Simulation summary

PET-OMat, by classical dynamics at 300 K gives GdZr7O15F in #1 (temperature: 1000) a linear thermal expansion at 300 K in dynamics under a universal potential of 11.3 10⁻⁶/K.
PET-MAD, by classical dynamics at 300 K gives CaMg15O16 in #65 (temperature: 1600) a linear thermal expansion at 300 K in dynamics under a universal potential of 15.8 10⁻⁶/K.
PET-MAD, by classical dynamics at 300 K gives ScRh3Ge2 in Imma (temperature: 1600) a linear thermal expansion at 300 K in dynamics under a universal potential of 11.5 10⁻⁶/K.
PET-OMat, by classical dynamics at 300 K gives BaThCuZnSi2 in #156 (temperature: 1200) a linear thermal expansion at 300 K in dynamics under a universal potential of 12.9 10⁻⁶/K.